Calculated properties

At the WC level, the (001) B1 BaSe surface (6.6 Å film) (remark: doubtful: it includes the strain energy of another functional's geometry) shows a γ$_{surf}$ of 0.3 J/m².
According to DFT (PBEsol), the (11-20) surface of Pb2SSe (space group R-3m) (4.2 Å film) has a VBM depth below vacuum of 4.8 eV.
At the PW91 level, the point defect Hf$_\text{La}^{×}$ in orthorhombic Hf$_2$YLaO$_7$ (space group Imma, no. 74) (44-atom cell) (remark: doubtful) shows a net magnetic moment of the simulation cell (spin only) of 0.112 Bohr magnetons and a highest spin moment of any atom of 0.023 Bohr magnetons.
According to PET-OMat-S (machine-learned potential), tetragonal PrCuAl3 (space group I4mm) has an atomic volume of 19 Å3/atom.
According to PET-MAD-S 1.6 (machine-learned potential), orthorhombic Sc$_3$Y$_2$N$_5$ (space group Immm, no. 71) has a B$_0$ of 167 GPa.
According to optB88-vdW, the point defect v$_\text{Ta}^{×}$ (site 2 of 2) in monoclinic Nb$_4$Ta$_2$C$_3$ (space group Cm, no. 8) (27-atom cell) has an electronic DOS in a window of about ±0.4 eV centered on the Fermi energy of 0.507 states/eV per atom.
According to DFT (PBE), MgBe3O4 (space group P3m1) has a second-order elastic constant C$_{33}$ of 395.2 GPa and a second-order elastic constant C$_{44}$ of 48.58 GPa.
According to DFT (PBE), monoclinic AuAg$_3$As$_4$O$_{12}$ (space group C2, no. 5) has a D$_{calc}$ of 4.782 g/cm³, a mean nearest-neighbor separation of 1.790 Å, an a-axis lattice constant of 12.73 Å, a lattice parameter b of 11.64 Å, a unit cell dimension c of 5.140 Å and a conventional unit-cell parameter β of 112.7 °.